Computed values

compound & system & method & remark & result \\
\hline
amorphous InGaZnO4 of low density (4.75 g/cm³) & O atom (bonded to 2 In and 2 Zn; 3.23 Å from the defect) at an O vacancy (charge 0; the missing O was bonded to 3 In and 1 Ga; nearest metals In at 2.0 Å, Ga at 2.0 Å, In at 2.2 Å, In at 2.5 Å and Zn at 3.5 Å) & r²SCAN & not checked against measurements; a learned potential made the glass; with the core hole its sign may differ & O 1s XPS binding energy shift (initial-state approximation) referenced to the mean of all O sites in the defect-free film 0.09 eV; O 1s binding energy shift in the initial-state approximation, relative to the same atom without the defect -0.09 eV \\
amorphous Ga2O3 & O atom (bonded to 3 Ga; 3.22 Å from the defect) at interstitial H (charge +1; as a hydroxyl; nearest metals Ga at 2.3 Å, Ga at 2.4 Å, Ga at 2.5 Å, Ga at 2.7 Å and Ga at 3.1 Å) & r²SCAN & not checked against measurements; a learned potential made the glass; without the cell's charged background, about 0.2 eV higher per unit of positive charge; with the core hole its sign may differ & O 1s XPS binding energy shift (initial-state approximation) referenced to the mean of all O sites in the defect-free film -0.01 eV; O 1s binding energy shift in the initial-state approximation, relative to the same atom without the defect 0.52 eV \\
amorphous In-Ga-Zn oxide (In:Ga:Zn = 2:1:1) & O atom (bonded to 1 In, 1 Ga and 1 Zn; to 2 In, 1 Ga and 1 Zn without the defect; 3.09 Å from the defect) at interstitial H (charge -1; as H on metal; nearest metals Zn at 1.7 Å, In at 1.9 Å, In at 2.6 Å, Zn at 2.7 Å and In at 3.0 Å) & r²SCAN & not checked against measurements; a learned potential made the glass; usually not the lowest form at this charge; without the cell's charged background, about 0.2 eV higher per unit of positive charge; with the core hole its sign may differ & O 1s XPS binding energy shift (initial-state approximation) referenced to the mean of all O sites in the defect-free film -0.07 eV; O 1s binding energy shift in the initial-state approximation, relative to the same atom without the defect -0.19 eV \\
amorphous mixed oxide of indium, gallium and zinc in the atomic proportions 1:1:2 & O atom (bonded to 2 In and 2 Zn; 3.20 Å from the defect) at an O vacancy holding one H (charge +1; as H on metal; the missing O was bonded to 2 In and 2 Zn; nearest metals In at 1.9 Å, Zn at 2.5 Å, In at 2.6 Å, Zn at 3.0 Å and Zn at 3.4 Å) & r²SCAN & not checked against measurements; a learned potential made the glass; without the cell's charged background, about 0.2 eV higher per unit of positive charge; with the core hole its sign may differ & O 1s XPS binding energy shift (initial-state approximation) referenced to the mean of all O sites in the defect-free film 0.29 eV; O 1s binding energy shift in the initial-state approximation, relative to the same atom without the defect 0.10 eV \\
amorphous mixed oxide of indium, gallium and zinc in the atomic proportions 1:1:4 & O atom (bonded to 2 Ga and 2 Zn; 2.81 Å from the defect) at interstitial H (charge -1; as H on metal; nearest metals Ga at 1.5 Å, Ga at 2.3 Å, Zn at 2.5 Å, Zn at 3.0 Å and Ga at 3.1 Å) & r²SCAN & not checked against measurements; a learned potential made the glass; usually not the lowest form at this charge; without the cell's charged background, about 0.2 eV higher per unit of positive charge; with the core hole its sign may differ & O 1s XPS binding energy shift (initial-state approximation) referenced to the mean of all O sites in the defect-free film 0.15 eV; O 1s binding energy shift in the initial-state approximation, relative to the same atom without the defect -0.30 eV \\
amorphous Ga-Zn-O with Ga:Zn = 2:1 & O atom (bonded to 2 Ga and 2 Zn; to 2 Ga and 1 Zn without the defect; 2.89 Å from the defect) at an O vacancy (charge +2; the missing O was bonded to 2 Ga and 2 Zn; nearest metals Ga at 1.8 Å, Zn at 2.3 Å, Zn at 2.6 Å, Ga at 2.6 Å and Zn at 3.0 Å) & r²SCAN & not checked against measurements; a learned potential made the glass; includes a lasting rearrangement of the glass; without the cell's charged background, about 0.2 eV higher per unit of positive charge; with the core hole its sign may differ & O 1s XPS binding energy shift (initial-state approximation) referenced to the mean of all O sites in the defect-free film 0.31 eV; O 1s binding energy shift in the initial-state approximation, relative to the same atom without the defect 0.89 eV \\
amorphous In-Zn-O with In:Zn = 1:5 & O atom (bonded to 2 In and 2 Zn; 3.46 Å from the defect) at an O vacancy (charge 0; the missing O was bonded to 4 Zn; nearest metals Zn at 1.7 Å, Zn at 1.9 Å, Zn at 2.1 Å, Zn at 2.8 Å and Zn at 2.9 Å) & r²SCAN & not checked against measurements; a learned potential made the glass; it may ionize in a larger cell; with the core hole its sign may differ & O 1s XPS binding energy shift (initial-state approximation) referenced to the mean of all O sites in the defect-free film -0.01 eV; O 1s binding energy shift in the initial-state approximation, relative to the same atom without the defect -0.11 eV \\
amorphous mixed oxide of indium, gallium and zinc in the atomic proportions 1:2:1 & O atom (bonded to 2 In and 2 Ga; 3.11 Å from the defect) at interstitial H (charge -1; as a hydroxyl; nearest metals Ga at 2.5 Å, Ga at 2.6 Å, Ga at 2.6 Å, Ga at 2.6 Å and In at 2.6 Å) & r²SCAN & not checked against measurements; a learned potential made the glass; metals trap two of the electrons, and in HSE06 such forms are almost never as stable as charge +1; without the cell's charged background, about 0.2 eV higher per unit of positive charge; with the core hole its sign may differ & O 1s XPS binding energy shift (initial-state approximation) referenced to the mean of all O sites in the defect-free film 0.04 eV; O 1s binding energy shift in the initial-state approximation, relative to the same atom without the defect -0.56 eV \\
amorphous mixed oxide of indium, gallium and zinc in the atomic proportions 3:1:1 & O atom (bonded to 4 In; 3.93 Å from the defect) at an O vacancy (charge +2; the missing O was bonded to 1 In and 2 Ga; nearest metals Ga at 2.0 Å, In at 2.1 Å, Ga at 2.3 Å, Zn at 2.7 Å and In at 3.4 Å) & r²SCAN & not checked against measurements; a learned potential made the glass; without the cell's charged background, about 0.2 eV higher per unit of positive charge; with the core hole its sign may differ & O 1s XPS binding energy shift (initial-state approximation) referenced to the mean of all O sites in the defect-free film 0.18 eV; O 1s binding energy shift in the initial-state approximation, relative to the same atom without the defect 0.02 eV \\
amorphous In-Zn oxide (In:Zn = 1:2) & O atom (bonded to 1 In and 3 Zn; 3.69 Å from the defect) at an O vacancy holding two H (charge 0; as two H on metals; the missing O was bonded to 2 In and 2 Zn; nearest metals Zn at 1.9 Å, In at 2.1 Å, In at 2.2 Å, Zn at 3.0 Å and Zn at 3.3 Å) & r²SCAN & not checked against measurements; a learned potential made the glass; with the core hole its sign may differ & O 1s XPS binding energy shift (initial-state approximation) referenced to the mean of all O sites in the defect-free film 0.10 eV; O 1s binding energy shift in the initial-state approximation, relative to the same atom without the defect 0.01 eV \\
amorphous Ga-Zn oxide (Ga:Zn = 1:5) & O atom (bonded to 1 Ga and 2 Zn; 3.77 Å from the defect) at interstitial H (charge +1; as a hydroxyl; nearest metals Zn at 2.4 Å, Zn at 2.6 Å, Zn at 2.6 Å, Zn at 3.0 Å and Ga at 3.0 Å) & r²SCAN & not checked against measurements; a learned potential made the glass; without the cell's charged background, about 0.2 eV higher per unit of positive charge; with the core hole its sign may differ & O 1s XPS binding energy shift (initial-state approximation) referenced to the mean of all O sites in the defect-free film -0.20 eV; O 1s binding energy shift in the initial-state approximation, relative to the same atom without the defect 0.17 eV \\
amorphous mixed oxide of indium, gallium and zinc in the atomic proportions 4:2:3 & O atom (bonded to 3 In and 1 Zn; 2.76 Å from the defect) at interstitial H (charge -1; as H on metal; nearest metals Zn at 1.7 Å, Zn at 1.8 Å, In at 2.4 Å, In at 3.2 Å and Ga at 3.2 Å) & r²SCAN & not checked against measurements; a learned potential made the glass; usually not the lowest form at this charge; includes a lasting rearrangement of the glass; without the cell's charged background, about 0.2 eV higher per unit of positive charge; with the core hole its sign may differ & O 1s XPS binding energy shift (initial-state approximation) referenced to the mean of all O sites in the defect-free film -0.02 eV; O 1s binding energy shift in the initial-state approximation, relative to the same atom without the defect -0.16 eV \\
amorphous In-Zn-O with In:Zn = 1:3 & O atom (bonded to 3 In; to 4 In without the defect; 2.78 Å from the defect) at an O vacancy (charge +2; the missing O was bonded to 2 In and 2 Zn; nearest metals Zn at 1.8 Å, Zn at 2.4 Å, In at 2.6 Å, Zn at 2.6 Å and In at 2.7 Å) & r²SCAN & not checked against measurements; a learned potential made the glass; without the cell's charged background, about 0.2 eV higher per unit of positive charge; with the core hole its sign may differ & O 1s XPS binding energy shift (initial-state approximation) referenced to the mean of all O sites in the defect-free film 0.22 eV; O 1s binding energy shift in the initial-state approximation, relative to the same atom without the defect 0.19 eV \\
amorphous mixed oxide of indium, gallium and zinc in the atomic proportions 5:1:3 & O atom (bonded to 1 In, 1 Ga and 2 Zn; to 1 Ga and 2 Zn without the defect; 2.50 Å from the defect) at interstitial H (charge -1; as H on metal; nearest metals Zn at 1.7 Å, Zn at 1.8 Å, Zn at 1.9 Å, In at 3.3 Å and In at 3.3 Å) & r²SCAN & not checked against measurements; a learned potential made the glass; usually not the lowest form at this charge; without the cell's charged background, about 0.2 eV higher per unit of positive charge; with the core hole its sign may differ & O 1s XPS binding energy shift (initial-state approximation) referenced to the mean of all O sites in the defect-free film 0.22 eV; O 1s binding energy shift in the initial-state approximation, relative to the same atom without the defect -0.18 eV \\
amorphous mixed oxide of indium, gallium and zinc in the atomic proportions 10:1:1 & O atom (bonded to 3 In; 3.83 Å from the defect) at interstitial H (charge +1; as a hydroxyl; nearest metals In at 2.6 Å, In at 2.7 Å, In at 2.7 Å, Ga at 2.9 Å and In at 3.0 Å) & r²SCAN & not checked against measurements; a learned potential made the glass; without the cell's charged background, about 0.2 eV higher per unit of positive charge; with the core hole its sign may differ & O 1s XPS binding energy shift (initial-state approximation) referenced to the mean of all O sites in the defect-free film 0.11 eV; O 1s binding energy shift in the initial-state approximation, relative to the same atom without the defect 0.26 eV \\
HfO2/SiO2 on Si(001) (model 2) & model's only O atom bonded to two Hf and one Si in the amorphous SiO2 on the channel's lower face in a stack & PBEsol on HSE06 geometries & atoms' shifts narrowly missed their lab check; one small model of the interface; includes this model's interface dipole & initial-state O 1s binding-energy shift (relative to the mean line inside the amorphous SiO2 on the channel's upper face) -0.17 eV \\